Q: What does r2SCAN+rVV10 give for the (100) surface of BaTe2F10 in C2/c (F termination above F and Te)?
A: The cleavage energy is 28.3 meV/Å² and the tensile surface stress averaged over directions is 0.1 N/m.

Q: What does r2SCAN give for the (102) surface of Cd2OSe in I-42d (ending in Cd over Cd2O2Se2)?
A: The tensile surface stress averaged over directions is 0.0 N/m.

Q: What does r2SCAN with HSE06 band edges give for V_{O} in 2H-BaNiO3 in P63/mmc (in the growth that favours it most)?
A: The formation energy with Fermi level at valence band top (charge +2) is -2.31 eV, the formation energy with Fermi level at valence band top (charge +1) is -1.22 eV, the formation energy with Fermi level at valence band top (charge 0) is 0.58 eV and the formation energy with Fermi level at valence band top (charge -1) is 3.04 eV.

Q: What does r2SCAN give for Sr4Mn3Ge3O15 in P63/m?
A: The energy of formation is -2.46 eV/atom.